Relaxed structures from a DFT study of SiH2I2 adsorbed on Ni-terminated δ-Ni2Si(100) (axes b < a < c) precovered with 5.7 CO per nm²

They can include metastable forms and reference structures, such as a clean host or a free molecule. Learned potentials proposed many of the starting structures, and made any amorphous part.

A slab (C6H2I2Ni48O6Si25), relaxed in rev-vdW-DF2 with the first 32 atoms held:
89
Lattice="10.2355 0 0 -0.551 10.2207 0 0 0 27.5" pbc="T T F"
Ni 0.311 1.679 6
Ni 7.85 4.234 6
Ni 5.154 6.789 6
Ni 2.457 9.344 6
Ni 4.737 0.949 6.646
Ni 2.041 3.504 6.646
Ni 9.58 6.059 6.646
Ni 6.883 8.614 6.646
Si 9.008 0.055 6.872
Si 6.311 2.61 6.872
Si 3.615 5.165 6.872
Si 0.918 7.72 6.872
Si 2.542 1.332 7.232
Si -0.155 3.887 7.232
Si 7.384 6.443 7.232
Si 4.687 8.998 7.232
Ni 8.507 2.226 7.459
Ni 5.81 4.782 7.459
Ni 3.114 7.337 7.459
Ni 0.417 9.892 7.459
Ni 6.777 0.401 8.104
Ni 4.081 2.956 8.104
Ni 1.384 5.511 8.104
Ni 8.923 8.067 8.104
Ni 0.762 2.154 8.508
Ni 8.3 4.709 8.508
Ni 5.604 7.264 8.508
Ni 2.907 9.819 8.508
Ni 9.268 0.329 9.154
Ni 6.571 2.884 9.154
Ni 3.874 5.439 9.154
Ni 1.178 7.994 9.154
Si 5.007 1.227 9.287
Si 2.305 3.785 9.282
Si 9.841 6.345 9.303
Si 7.157 8.895 9.312
Si 8.747 2.488 9.743
Si 6.052 5.04 9.731
Si 3.365 7.592 9.737
Si 0.657 10.15 9.74
Ni 2.79 1.591 9.872
Ni 0.088 4.154 9.884
Ni 7.629 6.703 9.897
Ni 4.947 9.257 9.885
Ni 4.544 3.447 10.642
Ni 1.845 6.003 10.638
Ni 7.257 0.889 10.658
Ni 9.389 8.572 10.655
Ni 0.203 1.579 11.133
Ni 7.756 4.176 11.096
Ni 5.096 6.711 11.089
Ni 2.384 9.247 11.086
Ni 4.657 0.861 11.478
Ni 1.962 3.414 11.47
Ni 9.496 5.997 11.51
Ni 6.838 8.533 11.522
Si 2.437 1.226 12.122
Si 6.19 2.484 12.103
Si 10.002 3.802 12.144
Si 3.489 5.044 12.088
Si 0.82 7.592 12.104
Si 4.62 8.912 12.144
Si 7.303 6.357 12.188
Si 8.342 10.175 12.184
Ni 8.427 2.196 12.62
Ni 5.72 4.707 12.593
Ni 3.072 7.268 12.594
Ni 0.374 9.814 12.615
Ni 6.644 0.277 12.977
Ni 3.925 2.791 12.957
Ni 1.269 5.369 12.959
Ni 8.863 8.003 13.044
H 1.039 10.189 13.964
C 8.367 2.742 14.308
C 3.405 7.414 14.328
C 5.599 4.763 14.36
C 6.349 0.122 14.718
C 3.609 2.416 14.658
C 1.146 5.069 14.7
Si -0.08 8.978 14.69
I 8.073 7.038 15.233
O 8.24 3.196 15.357
O 3.664 7.481 15.448
H 0.926 8.113 15.359
O 5.455 4.785 15.502
O 3.376 2.128 15.746
O 6.113 0.029 15.839
O 1.084 4.837 15.825
I 10.009 0.351 16.439

A slab (C6H2I2Ni48O6Si25), relaxed in rev-vdW-DF2 with the first 32 atoms held:
89
Lattice="10.2355 0 0 -0.551 10.2207 0 0 0 27.5" pbc="T T F"
Ni 0.311 1.679 6
Ni 7.85 4.234 6
Ni 5.154 6.789 6
Ni 2.457 9.344 6
Ni 4.737 0.949 6.646
Ni 2.041 3.504 6.646
Ni 9.58 6.059 6.646
Ni 6.883 8.614 6.646
Si 9.008 0.055 6.872
Si 6.311 2.61 6.872
Si 3.615 5.165 6.872
Si 0.918 7.72 6.872
Si 2.542 1.332 7.232
Si -0.155 3.887 7.232
Si 7.384 6.443 7.232
Si 4.687 8.998 7.232
Ni 8.507 2.226 7.459
Ni 5.81 4.782 7.459
Ni 3.114 7.337 7.459
Ni 0.417 9.892 7.459
Ni 6.777 0.401 8.104
Ni 4.081 2.956 8.104
Ni 1.384 5.511 8.104
Ni 8.923 8.067 8.104
Ni 0.762 2.154 8.508
Ni 8.3 4.709 8.508
Ni 5.604 7.264 8.508
Ni 2.907 9.819 8.508
Ni 9.268 0.329 9.154
Ni 6.571 2.884 9.154
Ni 3.874 5.439 9.154
Ni 1.178 7.994 9.154
Si 5.008 1.235 9.306
Si 2.305 3.791 9.312
Si 9.852 6.337 9.305
Si 7.15 8.899 9.291
Si 8.753 2.486 9.703
Si 3.359 7.594 9.74
Si 6.065 5.025 9.756
Si 0.65 10.161 9.751
Ni 2.793 1.6 9.888
Ni 0.083 4.138 9.905
Ni 7.635 6.704 9.878
Ni 4.936 9.264 9.879
Ni 7.248 0.914 10.645
Ni 1.856 6.005 10.636
Ni 4.553 3.444 10.664
Ni 9.387 8.554 10.651
Ni 0.153 1.596 11.149
Ni 5.086 6.7 11.083
Ni 2.373 9.271 11.075
Ni 7.77 4.054 11.161
Ni 4.663 0.882 11.507
Ni 1.927 3.419 11.503
Ni 9.492 5.946 11.492
Ni 6.815 8.53 11.478
Si 2.433 1.233 12.139
Si 3.488 5.036 12.13
Si 7.292 6.318 12.131
Si 0.799 7.594 12.114
Si 4.608 8.922 12.135
Si 8.333 10.16 12.136
Si 6.203 2.474 12.193
Si 9.963 3.769 12.215
Ni 5.731 4.706 12.627
Ni 3.071 7.289 12.581
Ni 0.347 9.813 12.618
Ni 8.404 2.1 12.866
Ni 6.647 0.25 12.955
Ni 3.913 2.813 12.976
Ni 1.265 5.412 12.95
Ni 8.785 7.898 12.956
C 3.37 7.593 14.301
H 5.841 9.788 14.295
C 5.813 5.008 14.374
C 0.637 9.909 14.365
C 3.345 2.769 14.655
C 1.207 5.498 14.72
C 8.589 7.548 14.68
Si 7.595 0.848 14.86
I 9.259 3.002 15.141
O 3.576 7.798 15.414
O 5.833 5.227 15.502
O 0.846 9.94 15.496
H 8.044 10.162 15.481
O 2.855 2.783 15.695
O 8.469 7.269 15.789
O 1.218 5.654 15.86
I 6.061 1.477 16.699

A slab (C6H2I2Ni48O6Si25), relaxed in rev-vdW-DF2 with the first 32 atoms held:
89
Lattice="10.2355 0 0 -0.551 10.2207 0 0 0 27.5" pbc="T T F"
Ni 0.311 1.679 6
Ni 7.85 4.234 6
Ni 5.154 6.789 6
Ni 2.457 9.344 6
Ni 4.737 0.949 6.646
Ni 2.041 3.504 6.646
Ni 9.58 6.059 6.646
Ni 6.883 8.614 6.646
Si 9.008 0.055 6.872
Si 6.311 2.61 6.872
Si 3.615 5.165 6.872
Si 0.918 7.72 6.872
Si 2.542 1.332 7.232
Si -0.155 3.887 7.232
Si 7.384 6.443 7.232
Si 4.687 8.998 7.232
Ni 8.507 2.226 7.459
Ni 5.81 4.782 7.459
Ni 3.114 7.337 7.459
Ni 0.417 9.892 7.459
Ni 6.777 0.401 8.104
Ni 4.081 2.956 8.104
Ni 1.384 5.511 8.104
Ni 8.923 8.067 8.104
Ni 0.762 2.154 8.508
Ni 8.3 4.709 8.508
Ni 5.604 7.264 8.508
Ni 2.907 9.819 8.508
Ni 9.268 0.329 9.154
Ni 6.571 2.884 9.154
Ni 3.874 5.439 9.154
Ni 1.178 7.994 9.154
Si 4.998 1.226 9.296
Si 2.306 3.787 9.301
Si 9.85 6.343 9.308
Si 7.145 8.892 9.297
Si 6.052 5.05 9.728
Si 0.676 10.141 9.731
Si 8.734 2.467 9.788
Si 3.337 7.577 9.764
Ni 2.793 1.599 9.895
Ni 0.088 4.149 9.893
Ni 7.641 6.714 9.889
Ni 4.902 9.229 9.887
Ni 7.152 0.804 10.54
Ni 4.563 3.466 10.657
Ni 1.837 6.006 10.667
Ni 9.426 8.572 10.678
Ni 0.336 1.614 11.05
Ni 7.794 4.264 11.051
Ni 5.095 6.705 11.095
Ni 2.359 9.256 11.149
Ni 4.674 0.885 11.496
Ni 1.984 3.454 11.497
Ni 9.538 6.021 11.507
Ni 6.807 8.554 11.495
Si 6.213 2.51 12.115
Si 8.354 10.177 12.098
Si 2.493 1.254 12.168
Ni 8.448 2.172 12.182
Si 10.009 3.821 12.18
Si 3.521 5.064 12.153
Si 7.313 6.396 12.157
Si 4.624 8.95 12.179
Si 0.834 7.619 12.253
Ni 5.792 4.734 12.631
Ni 3.096 7.279 12.605
Ni 0.356 9.878 12.667
Ni 6.719 0.347 12.933
Ni 3.968 2.849 12.983
Ni 1.276 5.393 12.989
Ni 8.798 7.962 12.995
C 0.681 0.289 14.304
C 6.295 4.673 14.328
C 6.685 0.355 14.697
C 3.736 2.755 14.732
C 1.027 5.219 14.729
C 8.551 7.777 14.734
I 4.046 7.205 15.11
H 2.817 10.153 15.177
O 0.464 0.761 15.334
O 6.675 4.566 15.411
O 6.665 0.379 15.849
O 3.571 2.715 15.872
O 0.84 5.117 15.861
O 8.377 7.656 15.866
H 1.226 8.445 16.042
Si 2.603 8.997 16.083
I 3.266 9.517 18.359

A slab (C6Ni48O6Si24), relaxed in rev-vdW-DF2 with the first 32 atoms held:
84
Lattice="10.2355 0 0 -0.551 10.2207 0 0 0 27.5" pbc="T T F"
Ni 0.311 1.679 6
Ni 7.85 4.234 6
Ni 5.154 6.789 6
Ni 2.457 9.344 6
Ni 4.737 0.949 6.646
Ni 2.041 3.504 6.646
Ni 9.58 6.059 6.646
Ni 6.883 8.614 6.646
Si 9.008 0.055 6.872
Si 6.311 2.61 6.872
Si 3.615 5.165 6.872
Si 0.918 7.72 6.872
Si 2.542 1.332 7.232
Si -0.155 3.887 7.232
Si 7.384 6.443 7.232
Si 4.687 8.998 7.232
Ni 8.507 2.226 7.459
Ni 5.81 4.782 7.459
Ni 3.114 7.337 7.459
Ni 0.417 9.892 7.459
Ni 6.777 0.401 8.104
Ni 4.081 2.956 8.104
Ni 1.384 5.511 8.104
Ni 8.923 8.067 8.104
Ni 0.762 2.154 8.508
Ni 8.3 4.709 8.508
Ni 5.604 7.264 8.508
Ni 2.907 9.819 8.508
Ni 9.268 0.329 9.154
Ni 6.571 2.884 9.154
Ni 3.874 5.439 9.154
Ni 1.178 7.994 9.154
Si 5.006 1.23 9.301
Si 2.307 3.788 9.301
Si 9.84 6.344 9.32
Si 7.153 8.89 9.321
Si 8.747 2.491 9.735
Si 6.043 5.027 9.745
Si 3.365 7.591 9.734
Si 0.648 10.136 9.795
Ni 2.788 1.593 9.892
Ni 0.096 4.159 9.894
Ni 7.606 6.677 9.907
Ni 4.945 9.263 9.895
Ni 9.327 8.493 10.515
Ni 7.288 0.894 10.678
Ni 4.551 3.453 10.664
Ni 1.849 6.048 10.678
Ni 0.232 1.694 11.081
Ni 7.775 4.165 11.081
Ni 5.088 6.71 11.081
Ni 2.476 9.266 11.081
Ni 4.686 0.895 11.497
Ni 1.989 3.451 11.497
Ni 9.515 5.993 11.528
Ni 6.819 8.547 11.529
Si 6.216 2.501 12.143
Si 3.511 5.064 12.143
Si 2.471 1.258 12.172
Si 10.009 3.832 12.163
Si 7.332 6.388 12.209
Si 0.818 7.617 12.209
Si 4.636 8.923 12.163
Ni 0.355 9.827 12.219
Si 8.36 10.17 12.209
Ni 8.461 2.198 12.633
Ni 5.763 4.731 12.598
Ni 3.088 7.29 12.634
Ni 8.851 7.991 12.858
Ni 6.66 0.286 13.002
Ni 3.966 2.836 12.986
Ni 1.275 5.389 13.001
C 5.944 4.923 14.348
C 8.634 2.433 14.38
C 3.316 7.474 14.38
C 6.369 0.134 14.742
C 3.735 2.606 14.727
C 1.126 5.105 14.743
O 8.727 2.586 15.516
O 6.055 5.037 15.487
O 3.467 7.572 15.516
O 6.16 0.032 15.869
O 3.572 2.447 15.854
O 1.023 4.905 15.871
